OH-functionalized amorphous SiO<sub>2</sub> (4.1 groups/nm²), reaction (O)2SiHCl* + H2O → (O)2SiH(OH)* + HCl (co-reactant's ligand exchange; following O-H* + SiHCl3 → O-SiHCl2* + HCl and then O-H* + O-SiHCl2* → (O)2SiHCl* + HCl; the grafted Si is bonded to two O of the surface), simulation cell of area 1.45 nm² by HSE06-D3(BJ)//r²SCAN+rVV10 with a CCSD(T) cluster correction (remark: not checked against measurements; one patch of a glass that a learned potential made) => adsorption energy before reaction (negative if bound) -0.54 eV, reaction energy (from the separated reactants to the separated products) -0.18 eV, reaction energy (from the separated reactants to the adsorbed products, before desorption) -0.47 eV, desorption energy of the gaseous product 0.29 eV